a-HfO2 slab with 6.7 surface OH per nm², reaction [C6H5FN]* + HfCl4 → Cl* + [C6H5FN]HfCl3 at a full inhibitor layer of FC6H4NH2 (bound by FC6H4NH2 + OH* → C6H5NF* + H2O; 3.3 per nm²), surface cell area 1.19 nm²; r2SCAN+rVV10 (remark: not checked against measurements; in the adsorbed product the ligand only bridges to the surface; one patch of a glass that a learned potential made); energy change of reaction from isolated reactants to adsorbed products -0.52 eV
bare Cu(111), reaction SiMe2Cl2 → C2H5Cl2Si* + H* (by C-H scission; SiMe2Cl2 = dichlorodimethylsilane), 0.88 nm² cell, gas at 10 Pa; transition-state theory on r2SCAN+rVV10 (remark: this method missed its lab check on sticking probabilities; assumes that the H is carried off; with estimated vibrations); log₁₀ of the net reaction rate per surface site (s⁻¹) at 150 °C, side reactions ignored -9.0; log₁₀ of the net reaction rate per surface site (s⁻¹) at 250 °C, side reactions ignored -7.2; log₁₀ of the net reaction rate per surface site (s⁻¹) at 350 °C, side reactions ignored -5.9; log₁₀ of the net reaction rate per surface site (s⁻¹) at 450 °C, side reactions ignored -5.0